With HSE06, we obtain for the (100) surface of La2PtGa [P21/m] (17.1 Å film) a work function of 3.1 eV.
With PBEsol, we obtain for BaMgAsH [P4/nmm] a formation energy of -0.8 eV per atom.
Calculations on trigonal BiF3(0001) surface (t_film = 10.7 Å) with HSE06 yield a surface energy of 0.2 J/m².
With LDA, we obtain for the Li(Ag) defect in AgAu3 [Cmmm, No. 65] (1-in-8 replacement) a density of states within about 0.4 eV of the Fermi level of 0.270 states/eV per atom.
With r2SCAN+D3(BJ)-ATM+SOC, we obtain for Nb2Zr2CN [P4mm, No. 99] a density of states within about 0.4 eV of the Fermi level of 0.652 states/eV per atom.
With MACE-MPA-0 (machine-learned potential), we obtain for the (010) surface of Sc2GaAlN4 [C2/m] (4.6 Å film) a surface energy of 2.2 J/m².
With PBEsol, we obtain for Sn4Ni2Pd(10-11) surface [R-3m, No. 166] (t_film = 10.6 Å) a density of states within about 0.2 eV of the Fermi level of 0.501 states/eV per atom.
Calculations on the Al(Si) defect in SiBiSe3 [R-3, No. 148] (1-in-6 replacement) with HSE06+D3(BJ) (remark: doubtful: it includes the strain energy of another functional's geometry) yield a substitution energy of 0.1 eV.
With HSE06, we obtain for the Te(Sc)⁰ defect in ScTeS [Cmcm, No. 63] (36-atom supercell, elemental reference states) (remark: doubtful: it includes the strain energy of another functional's geometry) a formation energy of 5.0 eV.
With r2SCAN, we obtain for the Sr(La) defect in Bi5HfLa3 [P6_3/mcm, No. 193] (1-in-12 replacement) a substitution energy of 0.6 eV.
Calculations on a neutral Mo vacancy in a sheet of WMoS4 (24-atom cell, from the pure elements) with PBEsol yield a formation energy of 7.4 eV.
With HSE06, we obtain for GaTl2LiF6(11-20) surface [P-3m1, No. 164] (t_film = 11.7 Å) a calculated smallest direct gap of 6.074 eV.
With CAM-B3LYP, we obtain for the V(O)⁰ defect (site 2 of 5) in ordered Cd0.125Zn0.875O [Pmm2, No. 25] (32-atom host supercell) a calculated widest gap near the Fermi level of 4.160 eV and a calculated gap between filled and empty levels of 4.160 eV.
Calculations on BeK2Rb2As2 [R-3m, No. 166] with r2SCAN yield a formation energy of -0.6 eV per atom.
With PBEsol, we obtain for the (010) surface of MgSbSe2I [C2/m] (8.1 Å film) a calculated band gap of 1.6 eV.
Calculations on Ru4VGe3(1 0 0) surface [I4/mmm, No. 139] (t_film = 4.2 Å) with r2SCAN yield a density of states within about 0.2 eV of the Fermi level of 0.789 states/eV per atom and a largest spin moment on one atom of 0.000 μB.
Calculations on a sheet of In2Ga4Te5Se with r2SCAN yield a calculated widest gap near the Fermi level of 1.800 eV and a calculated gap between filled and empty levels of 1.800 eV.
With MS0, we obtain for the Mo(Ta) defect in WTaSi [Pnma, No. 62] (1-in-8 replacement) (remark: doubtful: it includes the strain energy of another functional's geometry) a substitution energy of 0.7 eV.
Calculations on Cu2Pd7 [P-31m, No. 162] with SevenNet-l3i5 (machine-learned potential) yield an elastic constant C44 of 43.72 GPa and a Poisson's ratio (Hill average) of 0.363.
Calculations on the Cd(Ga) defect in GaRhMg4 [I4/mcm, No. 140] (1-in-4 replacement) with r2SCAN (remark: doubtful) yield a substitution energy of 0.4 eV.
With r2SCAN, we obtain for Zr6MnBi2 [P-62m] a density of states within about 0.4 eV of the Fermi level of 0.725 states/eV per atom, a spin polarisation near the Fermi level of 4.50 % and a largest spin moment on one atom of 3.083 μB.
Calculations on Hf2TaAu [P4/mmm] with SG4 yield a density of states within about 0.2 eV of the Fermi level of 0.865 states/eV per atom and a mean Fermi velocity of 3.932 10⁵ m/s.
With r2SCAN, we obtain for Ca3PClIBr [Pmmm] a volume of 30 Å³ per atom.
With SevenNet-0 (machine-learned potential), we obtain for Mg3Au2Zn [P4/mmm] a formation energy of -0.5 eV per atom.
Calculations on PdPb2Cl6(0 0 1) surface [P2_1/c, No. 14] (t_film = 8.1 Å) with r2SCAN yield an ionization energy of 6.8 eV.
Calculations on InPd2Ni2Gd [Imm2, No. 44] with r2SCAN yield a volume of 16 Å³ per atom.
Calculations on the N(O) defect (2-fold site) in FeCsS2O8 [P-3, No. 147] (dopant: N, 12.5%) with LDA+U (remark: not the ground state) yield a net spin moment of the cell of 4 μB and a largest spin moment on one atom of 4.122 μB.
With HSE06+D3(BJ), we obtain for a neutral O interstitial in SbP [P-1] (36-atom cell, Sb-rich) (remark: doubtful: it includes the strain energy of another functional's geometry) a formation energy of -1.6 eV.
Calculations on a neutral As vacancy (site 1 of 2) in Ga3N2As [P3m1] (36-atom cell, from the pure elements) with HSE06 (remark: doubtful: it includes the strain energy of another functional's geometry) yield a formation energy of -1.8 eV.
Calculations on Cd2MgSTe2 [Imm2, No. 44] with HSE06 yield a calculated smallest direct gap of 1.889 eV.
With PBEsol, we obtain for the Rh(Pd)⁰ defect in ZnPdRh2Sc4 [R-3m, No. 166] (32-atom host supercell) a density of states within about 0.4 eV of the Fermi level of 0.583 states/eV per atom.
Calculations on RuSbS [P2_1, No. 4] with HSE06 yield a density of 7.794 g/cm³, a mean distance to the nearest neighbour of 2.399 Å, a lattice constant a of 6.158 Å, a lattice constant b of 6.150 Å, a lattice constant c of 6.242 Å and a β of the conventional cell of 113.2 °. When RuSbS (arsenopyrite type, P21/c) is measured, the density is 7.76 g/cm³ (298 K, X-ray density).